Simulation summary

When bulk MgTe (phase not stated) is measured, the band gap is 3.5 eV (approximate value). With HSEsol, we obtain for the (100) surface of MgTe (P42/mnm) (3.9 Å film) a calculated VBM–CBM gap of 3.5 eV.